Q: What does r²SCAN give for hexagonal Mn₄GaC₂As (space group P-6m2)?
A: The d ln μ/d ln V of the magnetic moment μ is 1.33 and the K is 156 GPa.

Task: estimate the r²SCAN result for hexagonal Y₆PtSn₂ (space group P-62m).
Answer: d ln μ/d ln V of the magnetic moment μ -0.12 and K 66.1 GPa